Computed values

Q: What does r²SCAN+rVV10//rev-vdW-DF2 give for the surface reaction Al(CH3)3(ads) + WF6(ads) → Al(CH3)3F(ads) + WF5(ads) on W(110) (remark: this method puts whole depositions too far uphill; an adsorbed state has a lower form, perhaps behind a barrier; a pose with a barely broken bond is lower)?
A: The reaction energy for separately adsorbed reactants and products is -1.88 eV.

Q: What does CCSD(T)//ωB97X-D3(BJ) give for the ligand redistribution MoF6(g) + AlH(CH3)2(g) → MoHF5(g) + Al(CH3)2F(g) (remark: not checked against measurements)?
A: The ΔHr(T = 298 K) is -88.7 kJ/mol.

Task: estimate the transition-state theory on r²SCAN+rVV10 result for one CO molecule in H-containing amorphous SiBCN (8 at.% H, simulated as Si28B24N54C8H10) (at the bottleneck of one simulation cell, in a ring of 8 Si, 3 B and 11 N atoms, centered 2 Å from the nearest atom of the unperturbed glass, shortest contact O–H 2.20 Å) (remark: not checked against measurements; the glass is a bond-switching model; for the intact gas, which may also react with the glass; uncertain by an order of magnitude or more; a real film may be far more permeable).
Answer: log10 permeability coefficient (mol m⁻¹ s⁻¹ Pa⁻¹) for that cell at 200 °C, dilute gas -26.6 and log10 permeability coefficient (mol m⁻¹ s⁻¹ Pa⁻¹) for that cell at 400 °C, dilute gas -23.3

Task: estimate the DFT (r2SCAN) result for an O atom (bonded to 3 In and 1 Ga at 1.84 to 2.50 Å) in amorphous indium gallium zinc oxide with an atomic ratio of In:Ga:Zn = 2:1:2 (sample 3, generated by quenching, no defect introduced) (remark: such values missed their lab check; a learned potential made the glass).
Answer: ¹⁷O quadrupolar coupling constant C_Q -4.50 MHz and η (EFG) 0.18